Simulation summary

Calculations on ScSe2 (C2/m) (at 600 K) with r²SCAN yield a frequency at which the normalised accumulated lattice thermal conductivity reaches 50% of 53 cm^-1 and a frequency at which the normalised accumulated lattice thermal conductivity reaches 90% of 125 cm^-1.
Calculations on Mg3NF3 (Pm-3m) (at 300 K) with r²SCAN yield a frequency at which the normalised accumulated lattice thermal conductivity reaches 50% of 113 cm^-1 and a frequency at which the normalised accumulated lattice thermal conductivity reaches 90% of 268 cm^-1.
With r²SCAN, we obtain for double perovskite Ca2InTaO6 (evaluated at temperature T = 300 K) a frequency at which the normalised accumulated lattice thermal conductivity reaches 50% of 61 cm^-1 and a frequency at which the normalised accumulated lattice thermal conductivity reaches 90% of 204 cm^-1.
Calculations on BaMgZnS3 (Cmcm, #63) (evaluated at temperature T = 300 K) with r²SCAN yield a frequency at which the normalised accumulated lattice thermal conductivity reaches 50% of 59 cm^-1 and a frequency at which the normalised accumulated lattice thermal conductivity reaches 90% of 174 cm^-1.
Calculations on BaCa3Te4 (P63/mmc) (at 600 K) with r²SCAN+rVV10 yield a frequency at which the normalised accumulated lattice thermal conductivity reaches 50% of 48 cm^-1 and a frequency at which the normalised accumulated lattice thermal conductivity reaches 90% of 91 cm^-1.
With r²SCAN, we obtain for Mn2SiS4 olivine (evaluated at temperature T = 300 K) a frequency at which the normalised accumulated lattice thermal conductivity reaches 50% of 42 cm^-1 and a frequency at which the normalised accumulated lattice thermal conductivity reaches 90% of 117 cm^-1.
With r²SCAN, we obtain for CsGdMo2O8 (P2/c, #13) (evaluated at temperature T = 600 K) a frequency at which the normalised accumulated lattice thermal conductivity reaches 50% of 83 cm^-1 and a frequency at which the normalised accumulated lattice thermal conductivity reaches 90% of 805 cm^-1.
With r²SCAN+rVV10, we obtain for Sr2CaP2 (Cmc2_1, #36) (evaluated at temperature T = 300 K) a frequency at which the normalised accumulated lattice thermal conductivity reaches 50% of 38 cm^-1 and a frequency at which the normalised accumulated lattice thermal conductivity reaches 90% of 137 cm^-1.
Calculations on Ti5Sn3 (P6_3/mcm, #193) (evaluated at temperature T = 600 K) with r²SCAN yield a frequency at which the normalised accumulated lattice thermal conductivity reaches 50% of 68 cm^-1 and a frequency at which the normalised accumulated lattice thermal conductivity reaches 90% of 191 cm^-1.
With r²SCAN+U, we obtain for olivine MgCoSiO4 (evaluated at temperature T = 300 K) a frequency at which the normalised accumulated lattice thermal conductivity reaches 50% of 83 cm^-1 and a frequency at which the normalised accumulated lattice thermal conductivity reaches 90% of 215 cm^-1.
With r²SCAN, we obtain for α-boron (R-3m, #166) (evaluated at temperature T = 600 K) a frequency at which the normalised accumulated lattice thermal conductivity reaches 50% of 193 cm^-1 and a frequency at which the normalised accumulated lattice thermal conductivity reaches 90% of 448 cm^-1.
Calculations on K2ThTeO6 (Fm-3m, #225) (evaluated at temperature T = 300 K) with r²SCAN yield a frequency at which the normalised accumulated lattice thermal conductivity reaches 50% of 84 cm^-1 and a frequency at which the normalised accumulated lattice thermal conductivity reaches 90% of 168 cm^-1.
With r²SCAN+U, we obtain for alpha-sodium cobalt oxide (evaluated at temperature T = 600 K) a frequency at which the normalised accumulated lattice thermal conductivity reaches 50% of 166 cm^-1 and a frequency at which the normalised accumulated lattice thermal conductivity reaches 90% of 353 cm^-1.
Calculations on ZrGeSeS3 (Cmc2_1, #36) (evaluated at temperature T = 600 K) with r²SCAN+rVV10 yield a frequency at which the normalised accumulated lattice thermal conductivity reaches 50% of 59 cm^-1 and a frequency at which the normalised accumulated lattice thermal conductivity reaches 90% of 137 cm^-1.
Calculations on pyrochlore Hg2Ni2OF6 (evaluated at temperature T = 600 K) with r²SCAN+U yield a frequency at which the normalised accumulated lattice thermal conductivity reaches 50% of 40 cm^-1 and a frequency at which the normalised accumulated lattice thermal conductivity reaches 90% of 273 cm^-1.
With r²SCAN+U, we obtain for Mg8Mn3O11 (R-3m, #166) (evaluated at temperature T = 300 K) a frequency at which the normalised accumulated lattice thermal conductivity reaches 50% of 159 cm^-1 and a frequency at which the normalised accumulated lattice thermal conductivity reaches 90% of 353 cm^-1.
Calculations on CaB2C6 (Fmm2, #42) (evaluated at temperature T = 300 K) with r²SCAN yield a frequency at which the normalised accumulated lattice thermal conductivity reaches 50% of 455 cm^-1 and a frequency at which the normalised accumulated lattice thermal conductivity reaches 90% of 796 cm^-1.
With r²SCAN, we obtain for hexagonal tantalum diboride (evaluated at temperature T = 300 K) a frequency at which the normalised accumulated lattice thermal conductivity reaches 50% of 114 cm^-1 and a frequency at which the normalised accumulated lattice thermal conductivity reaches 90% of 156 cm^-1.
Calculations on Ca3Cr2Ti3O12 (Ia-3d) (at 600 K) with r²SCAN+U yield a frequency at which the normalised accumulated lattice thermal conductivity reaches 50% of 59 cm^-1 and a frequency at which the normalised accumulated lattice thermal conductivity reaches 90% of 188 cm^-1.
Calculations on SrCaMgSi2O7 (P2_1, #4) (evaluated at temperature T = 300 K) with r²SCAN yield a frequency at which the normalised accumulated lattice thermal conductivity reaches 50% of 76 cm^-1 and a frequency at which the normalised accumulated lattice thermal conductivity reaches 90% of 508 cm^-1.
Calculations on TmBi2O4Br (P4/mmm, #123) (evaluated at temperature T = 300 K) with r²SCAN yield a frequency at which the normalised accumulated lattice thermal conductivity reaches 50% of 58 cm^-1 and a frequency at which the normalised accumulated lattice thermal conductivity reaches 90% of 294 cm^-1.
Calculations on HoHO (F-43m) (at 300 K) with r²SCAN yield a frequency at which the normalised accumulated lattice thermal conductivity reaches 50% of 96 cm^-1 and a frequency at which the normalised accumulated lattice thermal conductivity reaches 90% of 150 cm^-1.
Calculations on o-zirconium(IV) nitride (evaluated at temperature T = 300 K) with r²SCAN yield a frequency at which the normalised accumulated lattice thermal conductivity reaches 50% of 99 cm^-1 and a frequency at which the normalised accumulated lattice thermal conductivity reaches 90% of 250 cm^-1.
Calculations on Y2FeO5 (Pnma) (at 600 K) with r²SCAN+U yield a frequency at which the normalised accumulated lattice thermal conductivity reaches 50% of 59 cm^-1 and a frequency at which the normalised accumulated lattice thermal conductivity reaches 90% of 211 cm^-1.